ZnO, Cl-for-O substitution
functional: hybrid DFT (HSE06)
remark: further charges may be stable
(1+/0) defect level above the top of the valence band: 2.49 eV

tetragonal Sn₂AuMgSr (No. 119)
functional: DFT (r2SCAN)
Vzz at the Au nucleus: -4.92 ×10²¹ V/m²
ηQ(Au): 0.00
unsigned quadrupole coupling constant (QCC) of Au: 65.1 MHz
highest-frequency Au NQR line: 32.6 MHz

orthorhombic LiO₂ (No. 61)
functional: r2SCAN shifted to the HSE06 gap
coefficient of direct absorption for 589 nm light: 4.6 per μm

cubic Ir₂Sr₂O₇ (No. 227)
functional: DFT (r2SCAN)
Vzz at the Ir nucleus: -19.8 ×10²¹ V/m²
ηQ(Ir): 0.00